First-principles data

| crystal | symmetry | case | functional | remark | result |
|---|---|---|---|---|---|
| Pt₂AgGa₂ | #127 | neutral Pt vacancy, 30-atom supercell | rev-vdW-DF2 | - | DOS within ~0.4 eV of EF 0.257 states/eV per atom |
| LaZrAs | #129 | - | HSE06 | - | DOS within ~0.4 eV of EF 0.599 states/eV per atom |
| FeNiB | #62 | - | OFR2 | - | DOS within ~0.4 eV of EF 0.545 states/eV per atom; DOS spin polarization near EF -43.16 %; largest on-site spin moment 2.394 μ_B |
| Ir4AlIn2Sn3 | P2/m | - | LDA | - | DOS within ~0.4 eV of EF 0.373 states/eV per atom |
| NbTi₅O₁₂ | #12 | neutral Ti vacancy (site 3 of 3), 36-atom supercell | PBEsol | - | DOS within ~0.4 eV of EF 0.348 states/eV per atom |
| Mg₃Y₃IrAgCu | #143 | - | optB88-vdW | - | DOS within ~0.4 eV of EF 0.766 states/eV per atom |
| Sc5Ge3 | P63/mcm | Sb substituting for Sc (8-fold site), 1 in 20 | PBEsol | - | DOS within ~0.4 eV of EF 0.681 states/eV per atom |
| Pd₂Bi | #189 | - | optB88-vdW | - | DOS within ~0.4 eV of EF 0.488 states/eV per atom |
| D03 Fe3Ga | Fm-3m | Cu substituting for Fe (next to 8 Fe), 1 in 24 | r2SCAN | - | DOS within ~0.4 eV of EF 0.734 states/eV per atom; DOS spin polarization near EF -55.27 %; total spin moment per cell 58.83 μ_B; largest on-site spin moment 2.737 μ_B |
| Mg₂La₃Al₇ | #166 | In replacing Al (7-fold site), site fraction 1/28 | LDA | - | DOS within ~0.4 eV of EF 0.404 states/eV per atom |
| Ti₂WCo₉ | #160 | - | PBEsol | - | DOS within ~0.4 eV of EF 1.270 states/eV per atom |
| NbIr | #51 | - | PBEsol | - | DOS within ~0.4 eV of EF 0.856 states/eV per atom |
| Y₈PtSe₃S₄ | #166 | neutral Se vacancy, 32-atom supercell | LDA | - | DOS within ~0.4 eV of EF 0.508 states/eV per atom |
| SrLaGe4 | I-4m2 | neutral Sr-on-La antisite, 30-atom cell | HSE06 | - | DOS within ~0.4 eV of EF 0.260 states/eV per atom |
| 2H-TaS₂ | - | - | r2SCAN | - | DOS within ~0.4 eV of EF 0.612 states/eV per atom |
| Ni3InC | R-3m | N substituting for C, 1 in 7 | rev-vdW-DF2 | - | DOS within ~0.4 eV of EF 0.507 states/eV per atom |
| Ca5Al4 | C2/m | neutral Al vacancy (next to 2 Al), 36-atom cell | HISS | - | DOS within ~0.4 eV of EF 0.488 states/eV per atom |
| Fe₃Al | #225 | Ca replacing Fe (next to 4 Al and 4 Fe), site fraction 1/24 | PBEsol | - | DOS within ~0.4 eV of EF 0.970 states/eV per atom; DOS spin polarization near EF -28.49 %; total spin moment per cell 44.41 μ_B; largest on-site spin moment 2.381 μ_B |
| Ba₅TaN₄F₂ | #38 | neutral N interstitial, 36-atom supercell | HSE06 | - | DOS within ~0.4 eV of EF 0.000 states/eV per atom |
| Pt | - | Si at a substitutional site, site fraction 1/27 | LDA | - | DOS within ~0.4 eV of EF 1.343 states/eV per atom |
| BaIrGa₂ | #194 | neutral interstitial H, 32-atom supercell | MS1 | - | DOS within ~0.4 eV of EF 0.611 states/eV per atom |
| eta-Nb₃Cr₃C | - | W replacing Cr (6-fold site), site fraction 1/12 | vdW-DF3-opt2 | doubtful: the average over energy may be far from the value at the Fermi level itself, and can even change the other way | DOS within ~0.4 eV of EF 0.817 states/eV per atom |
| Hf₃B₂ | #127 | - | LDA | - | DOS within ~0.4 eV of EF 0.825 states/eV per atom |
| Zr₅InPb₃ | #193 | - | r2SCAN+SOC | - | DOS within ~0.4 eV of EF 0.649 states/eV per atom |